First-principles data

We ran HSE06 on the cesium gold copper telluride Cs2AuCuTe2 in C2/m and found that its calculated band gap is 2.40 eV.
When Ta3W3Au2 in R-3 (2 + 2 superlattice) is calculated with MS1, the calculated band gap is 0.00 eV.
When PbMgSeTe in P63mc is calculated with PBEsol, the calculated band gap is 1.09 eV.
We ran PBEsol+DMFT on intermetallic Ti2Co4CuRh in P4/mmm (superlattice with 2/2 periodicity) and found that its calculated band gap is 0.00 eV.
When SnSiO4 in I-4m2 is calculated with HSE06, the calculated band gap is 4.05 eV.
We ran LDA on intermetallic Fe2In in P-3m1 and found that its calculated band gap is 0.00 eV.
We ran HSE06 on intermetallic Ti2Pt3 in Cmcm and found that its calculated band gap is 0.00 eV.
We ran MGGAC on the manganese nitride Mn2N in Pnnm and found that its calculated band gap is 0.00 eV.
We ran HSE06 on In2Ga2AsPSb2 in P2 (superlattice with 2/2 periodicity) and found that its calculated band gap is 0.37 eV.
We ran r²SCAN+D3(BJ) on MgAgP in P4/nmm (remark: doubtful: so small a gap may close between the k-points) and found that its calculated band gap is 0.03 eV.
We ran PBEsol on intermetallic CrFeIr2 in Pmm2 (superlattice with 1/1 periodicity) and found that its calculated band gap is 0.00 eV.
We ran HSE06 on intermetallic InBi in P4/nmm and found that its calculated band gap is 0.00 eV.